Computed values

Crystal; Case; Method; Remark; Result
dried a-SiO2 slab with a free OH coverage of 1.4 nm⁻² and strained Si exposed at the surface; "C atom (in C2H5; bonded to 3 H and C) of reacted GaEt3 (split into C4H10Ga (on O) and C2H5 (on Si)), adsorbate coverage of 0.69 per nm²"; HSE06 ΔSCF on r²SCAN+rVV10 geometries; "its lab check passed, but had no case like this; one small patch, and a learned potential made the glass; the surface is metastable, as it has a lower form; other products may be lower"; C 1s BE (vs. E_vac of the adsorbate-free surface, one-point calibration to experiment) 290.90 eV
gas-phase silylation reaction YCl3 + Si2H6 → Y(SiH3)Cl2 + SiH3Cl; -; CCSD(T)//ωB97X-D3(BJ); "not checked against measurements; the saddle lies below the separated products; its basis overbinds saddles with such heavy atoms, so the barrier is probably too low"; 298 K activation enthalpy for the singlet channel measured from the separated-reactant asymptote 102.0 kJ/mol